Relaxed structures from a DFT study of the reaction GeH3CH3(g) → GeH2CH3* + H* (dissociative adsorption) at the two atoms of one dimer (bare Ge and bare Ge) on clean Ge(001)-2×1

They can include metastable forms and reference structures, such as a clean host or a free molecule. Learned potentials proposed many of the starting structures, and made any amorphous part.

A slab (CGe113H38), relaxed in r2SCAN+rVV10 with the first 64 atoms held:
152
Lattice="16.001 0 0 0 16.001 0 0 0 27.5" pbc="T T F"
H 2 0.829 6
H 6 0.829 6
H 10.001 0.829 6
H 14.001 0.829 6
H 2 3.171 6
H 6 3.171 6
H 10.001 3.171 6
H 14.001 3.171 6
H 2 4.829 6
H 6 4.829 6
H 10.001 4.829 6
H 14.001 4.829 6
H 2 7.171 6
H 6 7.171 6
H 10.001 7.171 6
H 14.001 7.171 6
H 2 8.83 6
H 6 8.83 6
H 10.001 8.83 6
H 14.001 8.83 6
H 2 11.172 6
H 6 11.172 6
H 10.001 11.172 6
H 14.001 11.172 6
H 2 12.83 6
H 6 12.83 6
H 10.001 12.83 6
H 14.001 12.83 6
H 2 15.172 6
H 6 15.172 6
H 10.001 15.172 6
H 14.001 15.172 6
Ge 2 2 7
Ge 6 2 7
Ge 10.001 2 7
Ge 14.001 2 7
Ge 2 6 7
Ge 6 6 7
Ge 10.001 6 7
Ge 14.001 6 7
Ge 2 10.001 7
Ge 6 10.001 7
Ge 10.001 10.001 7
Ge 14.001 10.001 7
Ge 2 14.001 7
Ge 6 14.001 7
Ge 10.001 14.001 7
Ge 14.001 14.001 7
Ge 0 2 8.414
Ge 4 2 8.414
Ge 8.001 2 8.414
Ge 12.001 2 8.414
Ge 0 6 8.414
Ge 4 6 8.414
Ge 8.001 6 8.414
Ge 12.001 6 8.414
Ge 0 10.001 8.414
Ge 4 10.001 8.414
Ge 8.001 10.001 8.414
Ge 12.001 10.001 8.414
Ge 0 14.001 8.414
Ge 4 14.001 8.414
Ge 8.001 14.001 8.414
Ge 12.001 14.001 8.414
Ge 4.065 0 9.824
Ge 7.989 0 9.825
Ge 12.063 -0.001 9.823
Ge 15.988 0 9.825
Ge 4.015 4 9.826
Ge 7.94 4.001 9.826
Ge 12.013 3.998 9.821
Ge 15.938 4 9.823
Ge 4.063 8 9.824
Ge 7.987 8.001 9.824
Ge 12.06 8 9.822
Ge 15.986 8.001 9.824
Ge 4.015 12 9.826
Ge 7.941 12 9.826
Ge 12.015 12.004 9.82
Ge 15.937 12.001 9.823
Ge 2.034 0.003 11.144
Ge 10.033 -0.001 11.147
Ge 1.968 3.999 11.143
Ge 9.974 3.999 11.145
Ge 2.031 8.003 11.142
Ge 10.031 8.001 11.144
Ge 1.967 12.001 11.143
Ge 9.977 12.002 11.142
Ge 6.032 0 11.331
Ge 14.03 -0.001 11.329
Ge 5.972 4.002 11.333
Ge 13.968 3.998 11.324
Ge 6.03 8 11.33
Ge 14.028 8.001 11.325
Ge 5.972 11.998 11.333
Ge 13.968 12.003 11.325
Ge 2.002 2.002 12.537
Ge 10.002 1.998 12.536
Ge 1.992 6.001 12.529
Ge 9.991 5.997 12.527
Ge 1.995 10.002 12.535
Ge 9.993 10.006 12.523
Ge 1.999 14.002 12.531
Ge 9.999 13.999 12.535
Ge 6.002 2.001 12.792
Ge 13.998 1.999 12.786
Ge 6.001 6.003 12.797
Ge 13.985 5.998 12.78
Ge 6.002 9.997 12.795
Ge 13.983 10.003 12.781
Ge 6.002 13.999 12.793
Ge 13.995 14.001 12.791
Ge 3.916 1.875 14.133
Ge 11.915 1.869 14.13
Ge 0.083 2.127 14.125
Ge 8.088 2.125 14.131
Ge 0.071 5.863 14.115
Ge 8.105 5.873 14.11
Ge 3.903 6.131 14.124
Ge 11.903 6.14 14.122
Ge 3.91 9.876 14.131
Ge 11.901 9.861 14.123
Ge 0.069 10.137 14.117
Ge 8.107 10.123 14.101
Ge 0.084 13.872 14.124
Ge 8.088 13.864 14.135
Ge 3.913 14.132 14.127
Ge 11.909 14.127 14.132
Ge 0.984 -0.001 14.915
Ge 3.01 4.001 14.918
Ge 11.019 4.004 14.899
Ge 0.948 8 14.894
Ge 3.01 12.005 14.915
Ge 11.008 11.994 14.909
Ge 8.988 15.996 14.92
Ge 8.943 8 15.027
Ge 3.375 0 15.741
Ge 11.379 -0.001 15.743
Ge 0.616 4.001 15.735
Ge 8.638 4.004 15.723
Ge 3.323 8.003 15.723
Ge 0.618 12.001 15.735
Ge 8.621 11.98 15.733
Ge 11.405 8 15.767
H 5.934 5.978 16.633
H 8.316 7.993 16.803
H 6.11 9.119 16.764
C 6.148 6.336 17.64
Ge 6.915 8.109 17.564
H 6.84 5.649 18.124
H 5.215 6.381 18.202
H 7.323 8.66 18.925

A slab (CGe113H38), relaxed in r2SCAN+rVV10 with the first 64 atoms held:
152
Lattice="16.001 0 0 0 16.001 0 0 0 27.5" pbc="T T F"
H 2 0.829 6
H 6 0.829 6
H 10.001 0.829 6
H 14.001 0.829 6
H 2 3.171 6
H 6 3.171 6
H 10.001 3.171 6
H 14.001 3.171 6
H 2 4.829 6
H 6 4.829 6
H 10.001 4.829 6
H 14.001 4.829 6
H 2 7.171 6
H 6 7.171 6
H 10.001 7.171 6
H 14.001 7.171 6
H 2 8.83 6
H 6 8.83 6
H 10.001 8.83 6
H 14.001 8.83 6
H 2 11.172 6
H 6 11.172 6
H 10.001 11.172 6
H 14.001 11.172 6
H 2 12.83 6
H 6 12.83 6
H 10.001 12.83 6
H 14.001 12.83 6
H 2 15.172 6
H 6 15.172 6
H 10.001 15.172 6
H 14.001 15.172 6
Ge 2 2 7
Ge 6 2 7
Ge 10.001 2 7
Ge 14.001 2 7
Ge 2 6 7
Ge 6 6 7
Ge 10.001 6 7
Ge 14.001 6 7
Ge 2 10.001 7
Ge 6 10.001 7
Ge 10.001 10.001 7
Ge 14.001 10.001 7
Ge 2 14.001 7
Ge 6 14.001 7
Ge 10.001 14.001 7
Ge 14.001 14.001 7
Ge 0 2 8.414
Ge 4 2 8.414
Ge 8.001 2 8.414
Ge 12.001 2 8.414
Ge 0 6 8.414
Ge 4 6 8.414
Ge 8.001 6 8.414
Ge 12.001 6 8.414
Ge 0 10.001 8.414
Ge 4 10.001 8.414
Ge 8.001 10.001 8.414
Ge 12.001 10.001 8.414
Ge 0 14.001 8.414
Ge 4 14.001 8.414
Ge 8.001 14.001 8.414
Ge 12.001 14.001 8.414
Ge 4.066 0 9.824
Ge 7.989 0 9.825
Ge 12.063 -0.001 9.824
Ge 15.986 0 9.825
Ge 4.015 4 9.826
Ge 7.94 4.001 9.826
Ge 12.012 3.998 9.822
Ge 15.935 4 9.823
Ge 4.065 8 9.824
Ge 7.988 8.001 9.824
Ge 12.06 7.999 9.822
Ge 15.986 8.001 9.824
Ge 4.015 12 9.825
Ge 7.94 12.001 9.825
Ge 12.015 12.004 9.819
Ge 15.936 12.001 9.823
Ge 2.034 -0.002 11.142
Ge 10.032 0.001 11.147
Ge 1.966 3.998 11.141
Ge 9.972 4.003 11.148
Ge 2.032 8.001 11.142
Ge 10.031 8.001 11.145
Ge 1.967 11.999 11.142
Ge 9.976 12.005 11.141
Ge 6.033 -0.001 11.331
Ge 14.029 -0.001 11.33
Ge 5.971 4.003 11.333
Ge 13.966 3.999 11.326
Ge 6.031 8 11.33
Ge 14.027 8.001 11.326
Ge 5.971 11.999 11.331
Ge 13.967 12.003 11.326
Ge 1.997 1.999 12.532
Ge 10.002 2.001 12.536
Ge 1.991 5.999 12.53
Ge 9.989 5.999 12.533
Ge 1.995 10 12.534
Ge 9.997 10.009 12.52
Ge 1.998 13.999 12.532
Ge 9.999 14.002 12.536
Ge 6.002 2.001 12.791
Ge 13.995 2 12.788
Ge 6.002 6.003 12.798
Ge 13.982 5.999 12.784
Ge 6.002 9.998 12.792
Ge 13.984 10.003 12.782
Ge 6.003 14 12.793
Ge 13.994 14 12.792
Ge 3.912 1.874 14.124
Ge 11.913 1.868 14.133
Ge 0.081 2.128 14.125
Ge 8.088 2.125 14.131
Ge 0.07 5.864 14.117
Ge 8.101 5.869 14.119
Ge 3.905 6.136 14.125
Ge 11.9 6.142 14.126
Ge 3.91 9.878 14.127
Ge 11.902 9.86 14.124
Ge 0.07 10.138 14.116
Ge 8.11 10.124 14.093
Ge 0.083 13.871 14.124
Ge 8.087 13.864 14.136
Ge 3.913 14.135 14.126
Ge 11.908 14.128 14.134
Ge 0.983 -0.001 14.912
Ge 3.01 4.004 14.91
Ge 11.015 4.003 14.902
Ge 0.948 8.002 14.894
Ge 3.011 12.007 14.913
Ge 11.007 11.993 14.905
Ge 8.987 15.996 14.921
Ge 8.938 8.003 15.027
Ge 3.374 0.004 15.738
Ge 11.378 -0.001 15.746
Ge 0.618 4.001 15.735
Ge 8.633 4.001 15.732
Ge 3.328 8.009 15.721
Ge 0.618 12 15.737
Ge 8.621 11.976 15.727
Ge 11.401 8.002 15.77
H 5.934 6.082 16.77
H 8.325 8.025 16.799
H 6.152 9.231 16.807
Ge 6.96 8.223 17.61
C 6.15 6.477 17.763
H 6.824 5.797 18.282
H 5.215 6.566 18.317
H 7.447 8.805 18.932

A slab (CGe113H38), relaxed in r2SCAN+rVV10 with the first 64 atoms held:
152
Lattice="16.001 0 0 0 16.001 0 0 0 27.5" pbc="T T F"
H 2 0.829 6
H 6 0.829 6
H 10.001 0.829 6
H 14.001 0.829 6
H 2 3.171 6
H 6 3.171 6
H 10.001 3.171 6
H 14.001 3.171 6
H 2 4.829 6
H 6 4.829 6
H 10.001 4.829 6
H 14.001 4.829 6
H 2 7.171 6
H 6 7.171 6
H 10.001 7.171 6
H 14.001 7.171 6
H 2 8.83 6
H 6 8.83 6
H 10.001 8.83 6
H 14.001 8.83 6
H 2 11.172 6
H 6 11.172 6
H 10.001 11.172 6
H 14.001 11.172 6
H 2 12.83 6
H 6 12.83 6
H 10.001 12.83 6
H 14.001 12.83 6
H 2 15.172 6
H 6 15.172 6
H 10.001 15.172 6
H 14.001 15.172 6
Ge 2 2 7
Ge 6 2 7
Ge 10.001 2 7
Ge 14.001 2 7
Ge 2 6 7
Ge 6 6 7
Ge 10.001 6 7
Ge 14.001 6 7
Ge 2 10.001 7
Ge 6 10.001 7
Ge 10.001 10.001 7
Ge 14.001 10.001 7
Ge 2 14.001 7
Ge 6 14.001 7
Ge 10.001 14.001 7
Ge 14.001 14.001 7
Ge 0 2 8.414
Ge 4 2 8.414
Ge 8.001 2 8.414
Ge 12.001 2 8.414
Ge 0 6 8.414
Ge 4 6 8.414
Ge 8.001 6 8.414
Ge 12.001 6 8.414
Ge 0 10.001 8.414
Ge 4 10.001 8.414
Ge 8.001 10.001 8.414
Ge 12.001 10.001 8.414
Ge 0 14.001 8.414
Ge 4 14.001 8.414
Ge 8.001 14.001 8.414
Ge 12.001 14.001 8.414
Ge 4.065 0 9.824
Ge 7.989 0 9.825
Ge 12.062 0 9.824
Ge 15.986 0 9.826
Ge 4.015 4 9.827
Ge 7.939 4.001 9.826
Ge 12.014 3.996 9.819
Ge 15.937 4 9.824
Ge 4.064 8 9.823
Ge 7.988 8.001 9.823
Ge 12.062 8 9.82
Ge 15.985 8.001 9.825
Ge 4.016 12 9.826
Ge 7.94 12 9.826
Ge 12.016 12.004 9.818
Ge 15.937 12.001 9.823
Ge 2.033 0.001 11.143
Ge 10.031 0 11.149
Ge 1.967 4.001 11.145
Ge 9.976 3.997 11.142
Ge 2.032 8.001 11.141
Ge 10.033 8.001 11.14
Ge 1.967 11.999 11.144
Ge 9.978 12.004 11.14
Ge 6.032 0 11.332
Ge 14.028 -0.001 11.331
Ge 5.971 4.004 11.334
Ge 13.966 3.998 11.325
Ge 6.03 8 11.329
Ge 14.027 8 11.327
Ge 5.972 11.997 11.334
Ge 13.967 12.003 11.325
Ge 1.998 2.001 12.535
Ge 9.998 2 12.538
Ge 1.996 6.004 12.534
Ge 9.996 5.995 12.518
Ge 1.995 9.998 12.535
Ge 9.999 10.008 12.516
Ge 1.997 14.001 12.532
Ge 9.998 14 12.536
Ge 6.002 2.001 12.792
Ge 13.993 2 12.789
Ge 6.003 6.006 12.798
Ge 13.98 5.996 12.782
Ge 6.003 9.995 12.796
Ge 13.981 10.004 12.782
Ge 6.002 13.999 12.794
Ge 13.993 14 12.792
Ge 3.914 1.872 14.128
Ge 11.909 1.873 14.134
Ge 0.08 2.126 14.126
Ge 8.085 2.131 14.136
Ge 0.067 5.859 14.114
Ge 8.114 5.878 14.096
Ge 3.908 6.131 14.133
Ge 11.897 6.14 14.123
Ge 3.908 9.871 14.132
Ge 11.898 9.861 14.124
Ge 0.067 10.136 14.115
Ge 8.117 10.122 14.091
Ge 0.081 13.87 14.125
Ge 8.086 13.865 14.136
Ge 3.912 14.131 14.127
Ge 11.906 14.128 14.133
Ge 3.009 3.999 14.914
Ge 11.004 4.007 14.905
Ge 0.936 7.997 14.894
Ge 3.009 12.003 14.912
Ge 11.003 11.994 14.907
Ge 0.982 15.999 14.914
Ge 8.986 15.999 14.921
Ge 8.948 8 15.034
Ge 3.373 0 15.741
Ge 11.376 0 15.744
Ge 0.617 3.999 15.735
Ge 8.62 4.02 15.726
Ge 3.312 8.001 15.726
Ge 0.617 11.997 15.735
Ge 8.617 11.976 15.728
Ge 11.411 7.999 15.775
H 6.102 9.19 16.437
H 6.177 6.669 16.703
H 8.249 8.01 16.782
Ge 6.686 8.013 17.2
C 6.657 8.226 19.124
H 7.123 9.169 19.401
H 5.617 8.229 19.451
H 7.182 7.402 19.602
